[r2SCAN] amorphous InGaZnO4, O atom (bonded to 1 In and 2 Ga; 2.55 Å from the defect) at an O vacancy holding one H (charge -1; as H on metal; the missing O was bonded to 3 In and 1 Ga; nearest metals In at 1.6 Å, In at 1.8 Å, In at 2.2 Å, Zn at 3.5 Å and Ga at 3.6 Å) (remark: such values missed their lab check; a learned potential made the glass; metals trap two of the electrons, and in HSE06 such forms are almost never as stable as charge +1; the sign means little, as η is near 1): ¹⁷O quadrupolar coupling constant C_Q = 4.80 MHz, electric-field-gradient (EFG) asymmetry η = 0.91
[r2SCAN] non-crystalline In–Ga–Zn oxide with [In]:[Ga]:[Zn] = 3:1:2, O atom (bonded to 2 In and 2 Zn; to 2 In and 1 Zn without the defect; 3.58 Å from the defect) at interstitial H (charge -1; as a hydroxyl; nearest metals In at 2.4 Å, In at 2.5 Å, Ga at 2.6 Å, Zn at 2.7 Å and Zn at 2.8 Å) (remark: such values missed their lab check; a learned potential made the glass; metals trap two of the electrons, and in HSE06 such forms are almost never as stable as charge +1; the sign means little, as η is near 1): ¹⁷O quadrupolar coupling constant C_Q = 3.74 MHz, electric-field-gradient (EFG) asymmetry η = 0.93